Computed values

At the r²SCAN+rVV10 shifted to the HSE06 gap level, SnPb$_{2}$BaBr$_{8}$ (No. 10) shows a refractive index at long wavelengths of 2.11, an electronic permittivity of 4.44, a refractive index at 589 nm of 2.22, a birefringence at long wavelengths of 0.044, a birefringence at 589 nm of 0.045 and a Abbe number of 12. At the r²SCAN+U shifted to the HSE06 gap level, UAg$_{2}$NaCl$_{8}$ (No. 2) shows a refractive index at long wavelengths of 1.89, an electronic permittivity of 3.59, a refractive index at 589 nm of 1.87, a birefringence at long wavelengths of 0.121, a birefringence at 589 nm of 0.564 and an onset of direct absorption at 1 per μm of 1.92 eV. At the r²SCAN+rVV10 shifted to the HSE06 gap level, C$_{10}$H$_{7}$Cu$_{3}$I$_{2}$N$_{2}$S (No. 12) shows a refractive index at long wavelengths of 2.19, an electronic permittivity of 4.79, a refractive index at 589 nm of 2.40, a birefringence at long wavelengths of 0.439, a birefringence at 589 nm of 0.576 and an onset of direct absorption at 1 per μm of 2.52 eV. According to r²SCAN shifted to the HSE06 gap, UCr$_{2}$K$_{2}$S$_{6}$ (No. 12) has a refractive index at long wavelengths of 2.34, an electronic permittivity of 5.46, a refractive index at 589 nm of 2.54, a birefringence at long wavelengths of 0.316, a birefringence at 589 nm of 0.543 and an onset of direct absorption at 1 per μm of 1.97 eV. According to r²SCAN+rVV10 shifted to the HSE06 gap, BaCd2P2 (P-3m1) has a refractive index at long wavelengths of 3.14, an electronic permittivity of 9.88, a refractive index at 589 nm of 3.81, a birefringence at long wavelengths of 0.064, a birefringence at 589 nm of 0.015 and an onset of direct absorption at 1 per μm of 1.61 eV. According to r²SCAN+rVV10 shifted to the HSE06 gap, K2HgTiS4 (I-4) has a refractive index at long wavelengths of 2.33, an electronic permittivity of 5.41, a refractive index at 589 nm of 2.76, a birefringence at long wavelengths of 0.164, a birefringence at 589 nm of 0.241 and an onset of direct absorption at 1 per μm of 2.07 eV. According to r²SCAN+rVV10 shifted to the HSE06 gap, Rb2TcCl4F2 (C2/m) has a refractive index at long wavelengths of 1.79, an electronic permittivity of 3.19, a refractive index at 589 nm of 1.83, a birefringence at long wavelengths of 0.180, a birefringence at 589 nm of 0.214 and a Abbe number of 23. According to r²SCAN shifted to the HSE06 gap, YSc3(BO3)4 (R32) has a refractive index at long wavelengths of 1.78, an electronic permittivity of 3.18, a refractive index at 589 nm of 1.81, a birefringence at long wavelengths of 0.057, a birefringence at 589 nm of 0.060 and a Abbe number of 55. At the r²SCAN+rVV10 shifted to the HSE06 gap level, Y$_{2}$GeCl$_{8}$ (No. 12) shows a refractive index at long wavelengths of 1.99, an electronic permittivity of 3.95, a refractive index at 589 nm of 2.04, a birefringence at long wavelengths of 0.124, a birefringence at 589 nm of 0.142 and a Abbe number of 24. According to r²SCAN+U shifted to the HSE06 gap, Co$_{3}$MgNa$_{2}$O$_{8}$ (No. 12) has a refractive index at long wavelengths of 2.35, an electronic permittivity of 5.50, a refractive index at 589 nm of 2.56, a birefringence at long wavelengths of 0.443, a birefringence at 589 nm of 0.567 and a Abbe number of 7.5. According to r²SCAN+U shifted to the HSE06 gap, MnTi$_{3}$V$_{2}$P$_{6}$O$_{24}$ (No. 146) has a refractive index at long wavelengths of 1.91, an electronic permittivity of 3.64, a refractive index at 589 nm of 1.73, a birefringence at long wavelengths of 0.145, a birefringence at 589 nm of 0.467 and an onset of direct absorption at 1 per μm of 1.73 eV. According to r²SCAN+rVV10 shifted to the HSE06 gap, PuBaRbCl$_{6}$ (No. 163) has a refractive index at long wavelengths of 1.59, an electronic permittivity of 2.52, a refractive index at 589 nm of 1.60, a birefringence at long wavelengths of 0.036, a birefringence at 589 nm of 0.038 and a Abbe number of 55.